Simulation summary

* Sm2Mo4O15 [P-1]: r2SCAN second-order elastic constant C45 -0.8 GPa, second-order elastic constant C46 -3.2 GPa, second-order elastic constant C56 -0.5 GPa
* CuPdSbSe3 [P212121]: r2SCAN second-order elastic constant C11 42.3 GPa, second-order elastic constant C12 31.4 GPa, second-order elastic constant C13 30.5 GPa, second-order elastic constant C22 80.6 GPa, second-order elastic constant C23 32.8 GPa, second-order elastic constant C33 72.3 GPa
* Sr2Au3Al4Sn [P-4m2]: r2SCAN second-order elastic constant C11 125 GPa, second-order elastic constant C12 38.6 GPa, second-order elastic constant C13 62.0 GPa, second-order elastic constant C33 116 GPa, second-order elastic constant C44 33.0 GPa, second-order elastic constant C66 26.5 GPa
* Ni3TeO8 [P2]: r²SCAN+U second-order elastic constant C46 -12.1 GPa
* MnCo2Ni8 [C2/m]: r2SCAN second-order elastic constant C46 -6.8 GPa
* CuZnCr4Se8 [F-43m]: r2SCAN second-order elastic constant C11 115 GPa, second-order elastic constant C12 60.4 GPa, second-order elastic constant C44 30.3 GPa
* ErSCl [Pmmn]: r²SCAN+rVV10 second-order elastic constant C11 96.6 GPa, second-order elastic constant C12 24.6 GPa, second-order elastic constant C13 13.8 GPa, second-order elastic constant C22 138 GPa, second-order elastic constant C23 9.3 GPa, second-order elastic constant C33 28.1 GPa
* RhSe4 [P21/c]: r²SCAN+rVV10 second-order elastic constant C46 -0.9 GPa
* Y4Bi2S9 [P-3c1]: r²SCAN+rVV10 second-order elastic constant C11 110 GPa, second-order elastic constant C12 65.2 GPa, second-order elastic constant C13 56.1 GPa, second-order elastic constant C33 91.4 GPa, second-order elastic constant C44 30.1 GPa, second-order elastic constant C14 -3.3 GPa
* LaCu(SO4)2 [P-3m1]: r2SCAN (remark: elastically unstable) second-order elastic constant C11 107 GPa, second-order elastic constant C12 78.7 GPa, second-order elastic constant C13 53.7 GPa, second-order elastic constant C33 89.7 GPa, second-order elastic constant C44 -7.4 GPa, second-order elastic constant C14 -6.0 GPa
* SrRhAl4 [Pmma]: r2SCAN second-order elastic constant C11 130 GPa, second-order elastic constant C12 63.8 GPa, second-order elastic constant C13 30.3 GPa, second-order elastic constant C22 141 GPa, second-order elastic constant C23 39.7 GPa, second-order elastic constant C33 86.0 GPa
* C14H13NO4 [Pc]: r²SCAN+rVV10 second-order elastic constant C11 21.8 GPa, second-order elastic constant C12 17.3 GPa, second-order elastic constant C13 9.7 GPa, second-order elastic constant C22 26.2 GPa, second-order elastic constant C23 10.7 GPa, second-order elastic constant C33 13.8 GPa
* Pd5PtAl6 [Immm]: r2SCAN second-order elastic constant C11 277 GPa, second-order elastic constant C12 157 GPa, second-order elastic constant C13 94.8 GPa, second-order elastic constant C22 213 GPa, second-order elastic constant C23 157 GPa, second-order elastic constant C33 277 GPa
* C20H28CuN10O8 [P-1]: r²SCAN+rVV10 second-order elastic constant C24 4.1 GPa, second-order elastic constant C25 0.5 GPa, second-order elastic constant C26 1.1 GPa, second-order elastic constant C34 -5.6 GPa, second-order elastic constant C35 5.1 GPa, second-order elastic constant C36 -0.5 GPa
* BaTeS3 [Pna21]: r²SCAN+rVV10 second-order elastic constant C11 42.5 GPa, second-order elastic constant C12 24.2 GPa, second-order elastic constant C13 16.4 GPa, second-order elastic constant C22 35.9 GPa, second-order elastic constant C23 21.3 GPa, second-order elastic constant C33 68.6 GPa
* Ho6Co2Ga [Immm]: r2SCAN second-order elastic constant C11 101 GPa, second-order elastic constant C12 33.8 GPa, second-order elastic constant C13 43.2 GPa, second-order elastic constant C22 92.3 GPa, second-order elastic constant C23 37.8 GPa, second-order elastic constant C33 103 GPa
* YAlTe2 [Pm]: r²SCAN+rVV10 second-order elastic constant C11 84.0 GPa, second-order elastic constant C12 40.3 GPa, second-order elastic constant C13 36.1 GPa, second-order elastic constant C22 103 GPa, second-order elastic constant C23 36.7 GPa, second-order elastic constant C33 93.8 GPa
* Ta2Nb3W2 [C2/m]: r2SCAN second-order elastic constant C44 54.9 GPa, second-order elastic constant C55 56.2 GPa, second-order elastic constant C66 67.2 GPa, second-order elastic constant C15 -11.1 GPa, second-order elastic constant C25 -7.9 GPa, second-order elastic constant C35 14.7 GPa
* Ba2SrGa2As4 [C2/m]: r²SCAN+rVV10 second-order elastic constant C46 -0.3 GPa
* Sc2SiS [Cmcm]: r2SCAN second-order elastic constant C44 50.8 GPa, second-order elastic constant C55 112 GPa, second-order elastic constant C66 60.9 GPa
* Ba4PdPt [C2/m]: r²SCAN+rVV10 second-order elastic constant C44 11.6 GPa, second-order elastic constant C55 8.6 GPa, second-order elastic constant C66 2.7 GPa, second-order elastic constant C15 -0.9 GPa, second-order elastic constant C25 0.1 GPa, second-order elastic constant C35 -6.3 GPa
* CaYRhGe2 [C2/m]: r2SCAN second-order elastic constant C44 55.7 GPa, second-order elastic constant C55 51.7 GPa, second-order elastic constant C66 60.1 GPa, second-order elastic constant C15 -6.6 GPa, second-order elastic constant C25 1.2 GPa, second-order elastic constant C35 3.7 GPa
* Ta5Ni [C2/m]: r2SCAN second-order elastic constant C44 71.1 GPa, second-order elastic constant C55 70.8 GPa, second-order elastic constant C66 66.8 GPa, second-order elastic constant C15 -9.7 GPa, second-order elastic constant C25 14.4 GPa, second-order elastic constant C35 8.6 GPa
* Fe3GaB [C2/m]: r2SCAN second-order elastic constant C46 11.4 GPa